First-principles data

Formula  Symmetry  System  Functional  Remark  E − E(I4/mmm) [meV atom⁻¹]
hexagonal TiNi3  P63/mmc, No. 194  -  PET-OMat-S (machine-learned potential)  -  -41.78
cubic CaO2  Fm-3m, No. 225  -  AM05  doubtful: it includes the strain energy of another functional's geometry  657.6
hexagonal SnTe  P63/mmc, No. 194  -  HSE  doubtful: it includes the strain energy of another functional's geometry  2.87
HgF  F-43m  -  SevenNet-l3i5 (machine-learned potential)  doubtful: it includes the strain energy of another functional's geometry  319.2
cubic PuGa  Pm-3m, No. 221  -  PET-OMat-S (machine-learned potential)  -  54.53
tetragonal HfPd2Cu  P4/mmm, No. 123  -  RPA@r2SCAN  -  56.05
monoclinic CaC2-III  -  -  r²SCAN  doubtful: it includes the strain energy of another functional's geometry  -3.50
cubic XeF2  Fm-3m, No. 225  -  DFT-LDA  doubtful: it includes the strain energy of another functional's geometry  705.5
hcp Sn  P63/mmc, No. 194  -  DFT-LDA  doubtful: it includes the strain energy of another functional's geometry  5.95
monoclinic AgCu8  C2/m, No. 12  -  GFN1-xTB (tight binding)  -  -21.30
tetragonal Ag7Ni2  I4/mmm, No. 139  relaxed from Immm  EAM (force field)  -  -33.41
hexagonal PtAg3  P63/mmc, No. 194  input structure in space group P63/mmc  WC  doubtful: it includes the strain energy of another functional's geometry  158.8
tetragonal La3Au2  P4/mbm, No. 127  -  WC  doubtful: it includes the strain energy of another functional's geometry  -39.69
tetragonal Ag2Cu5  I4/mmm, No. 139  relaxed from Immm  vdW-DF-C09  doubtful: it includes the strain energy of another functional's geometry  0.56
MgIrLi2  P4/mmm  -  PET-MAD-S 1.6 (machine-learned potential)  -  44.49
tetragonal V2Al  I4/mcm, No. 140  -  r²SCAN  doubtful  240.5